DFT results

compound  space group  case  experiment  functional  remark  result
tetragonal Ge4 Ni3 Ti1 Y2  P-4m2, #115  Pd_Ni (8-fold site), 1 in 12  -  vdW-DF2  doubtful: it includes the strain energy of another functional's geometry  substitutional energy -0.43 eV
trigonal Mn1 O6 Pd2  P-31m, #162  nanosheet, 1 layer  -  r²SCAN  doubtful: it includes the strain energy of another functional's geometry  E_form -0.93 eV atom⁻¹
tetragonal ordered MgZr0.5Ti0.5(110) surface  P4mm, #99  4.2 Å film  -  HSE06  -  work function 3.36 eV
orthorhombic Ca5 Sr1 Zn6  Cmmm, #65  -  -  HSE12  -  calculated band-gap energy 0.00 eV
barite-type BaCrO4(100) surface  -  9.0 Å film  bulk BaCrO4 (Pnma): band gap = 2.6 eV  HSE06  -  calculated direct band gap 4.115 eV
monoclinic Pt1 Se4 Te1  C2/m, #12  nanosheet, 3 layers  -  r2SCAN+D3(BJ)  -  ionization potential 5.07 eV
rhombohedral C4 Mo1 Ti6 V1  R3m, #160  neutral Va_Ti (site 1 of 2), 24-atom cell  -  LDA  -  N(E) within ~0.4 eV of E_F 0.685 states/eV per atom
orthorhombic Mo1 V1(100) surface  Pmmn, #59  9.2 Å film  -  HSE06  -  N(E) within ~0.2 eV of E_F 0.714 states/eV per atom
monoclinic Mo1 Ni1 Ru1(010) surface  P21/m, #11  8.4 Å film  -  r²SCAN  -  work function 4.83 eV
triclinic Ag3 Al5  P1, #1  neutral Vac_Al (site 3 of 5), 32-atom cell  -  r²SCAN  doubtful  N(E) within ~0.4 eV of E_F 0.325 states/eV per atom
Cl6 Cu2 Sn1  -  nanosheet  -  HSE06  -  calculated largest E_g near the Fermi energy 2.627 eV; calculated occupied-unoccupied gap 2.440 eV
orthorhombic S4 Sc3  Cmmm, #65  -  -  LDA  -  N(E) within ~0.4 eV of E_F 0.256 states/eV per atom
Ca2MnO4  Pbam  -  -  PBEsol  -  bulk modulus 134 GPa
CaB12Sn  Fm-3m  neutral Sn interstitial, 56-atom cell, from the pure elements  -  PET-OMAD-S (machine-learned potential)  -  E_f 4.60 eV
rhombohedral In2 Mg1 O6 V1  R3, #146  neutral Va_Mg, 40-atom cell  -  r²SCAN  -  average displacement of first-nearest-neighbor atoms away from the defect site 0.156 Å; maximum host-atom displacement 0.194 Å
cubic Ag1 In3  Pm-3m, #221  Sn_In (10-fold site), 1 in 18  -  MS0  -  N(E) within ~0.4 eV of E_F 0.370 states/eV per atom
cubic Rh1 Sr2  Fm-3m, #225  -  -  WC  -  N(E) within ~0.2 eV of E_F 0.952 states/eV per atom; average Fermi velocity 3.347 10⁵ m/s
tetragonal Ga2 In1 Sn1(101) surface  P4/nmm, #129  4.1 Å film  -  HSE06  doubtful  N(E) within ~0.2 eV of E_F 0.451 states/eV per atom
monoclinic Ge1 O6 Si2  C2/c, #15  Ga_Ge, 1 in 4  -  DSH  -  calculated largest E_g near the Fermi energy 6.071 eV; total magnetic moment per cell 1 μ_B; largest local spin magnetic moment μ_spin 0.439 μ_B
triclinic Ge1 Mn1 O5 Y1  P-1, #2  Sb_Ge, 1 in 4  -  r2SCAN+rVV10  -  total magnetic moment per cell 1 μ_B; largest local spin magnetic moment μ_spin 4.259 μ_B
monoclinic Cu2 In1 Pd8  C2/m, #12  -  -  SevenNet-0 (machine-learned potential)  -  E_form -0.19 eV atom⁻¹
monoclinic ordered Sn0.0625Ge0.375Si0.5625  Pm, #6  neutral H_i, 32-atom cell, from the pure elements  -  r2SCAN+SOC  doubtful: it includes the strain energy of another functional's geometry  E_f 1.62 eV
Ba2CaUO6  P21/c  (010) surface, 9.1 Å film  -  r²SCAN  -  electron affinity 3.29 eV
orthorhombic Ge1 Ni1 Ta1(010) surface  Pnma, #62  7.5 Å film  -  HSE06  -  N(E) within ~0.2 eV of E_F 0.459 states/eV per atom